Computed values

Task: estimate the HSE06+BSE result for CaHfO3 (calcium hafnium oxide) (space group R-3c, no. 167).
Answer: index of refraction n at a wavelength of 589 nm accounting for electron-hole attraction 2.112

Q: What does DFT-PBEsol give for BiCsSTe (space group R3m, no. 160)?
A: The low-frequency dielectric constant is 31.9.

Q: What does DFT-PBEsol give for Al3Ga4InN8 (space group R3m, no. 160)?
A: The transverse acoustic velocity vT in polycrystalline form is 4.297 km s⁻¹ and the elastic Debye temperature θD is 630.8 K.

Q: What does hybrid DFT (HSE06) give for LaO6Ra2Sb (space group R-3, no. 148)?
A: The calculated energy gap is 5.60 eV.

Q: What does PET-OMat-S (machine-learned potential) give for Cd3Se2Te3Zn2 (space group Imm2, no. 44)?
A: The frequency of the lowest Γ-point optical mode (negative values denote imaginary frequencies) is 30.32 1/cm.

Task: estimate the PET-MAD-S 1.6 (machine-learned potential) result for Al4As5Ga (space group I-4, no. 82) (remark: without LO-TO splitting).
Answer: highest phonon wavenumber at q = 0 (without LO–TO splitting) 354 1/cm

Q: What does DFT (r2SCAN) give for Al6Ge2Rh (space group P-62m, no. 189)?
A: The ΔEf is -0.25 eV atom⁻¹.

Q: What does PET-OMat-S (machine-learned potential) give for TlMgAlCl6 (space group P312)?
A: The cell volume per atom is 28.3 Å³ per atom.

Q: What does MACE-MPA-0 (machine-learned potential) give for CsNaPH (space group P3m1)?
A: The elastic constant C44 is 8.11 GPa, the Poisson's ratio νH in the Hill approximation is 0.235, the speed of sound (longitudinal, polycrystalline) is 3.218 km s⁻¹, the transverse acoustic velocity vT in polycrystalline form is 1.894 km s⁻¹ and the elastic Debye temperature θD is 206.8 K.

Task: estimate the DFT (LDA) result for Al2Bi5Ga3 (space group I-4m2, no. 119).
Answer: ΔEf 0.01 eV atom⁻¹

Task: estimate the mBJ result for LiMgSeI (space group R3m).
Answer: electron effective mass m* 0.32 m0

Q: What does BEEF-vdW give for HfSc3 (space group Immm, no. 71)?
A: The calculated energy gap is 0.00 eV.